Simulation summary

| Compound | Symmetry | Case | Functional | Remark | ¹⁴N HFC principal value A_ii (lowest in magnitude) [MHz] | Principal component of A(¹⁴N) with the second-largest magnitude [MHz] | Largest-magnitude principal value of the ¹⁴N hyperfine tensor [MHz] | Core-polarization contribution to the ¹⁴N isotropic hyperfine coupling constant [MHz] |
|---|---|---|---|---|---|---|---|---|
| wurtzite aluminium nitride | P63mc | complex of a substitutional Ge impurity at the Al site and a substitutional Ge impurity at the Al site, charge +1, spin 1/2, about Cs symmetry, nucleus: N with 3 Al at 1.90 to 1.91 Å and 1 Ge at 1.94 Å, 1.94 Å from the atom with the most spin, mean of 2 alike | DFT-HSE06 | this charge is never the stable one | 33.5 | 33.5 | 42.3 | -2.13 |
| BN | F-43m | Ni on B's site, charge +1, spin 1, about Cs symmetry, nucleus: N with 3 B at 1.55 to 1.56 Å and 1 Ni at 1.77 Å, 1.77 Å from the atom with the most spin | DFT-HSE06 | - | 4.26 | 4.35 | -5.91 | 2.69 |